{"compound": "monoclinic Fe5W3B8", "space_group": "C2", "method": "OFR2", "remark": "doubtful: it includes the strain energy of another functional's geometry", "energy relative to the composition-weighted average of WB and FeB in their I41/amd forms [meV per atom]": 64.70}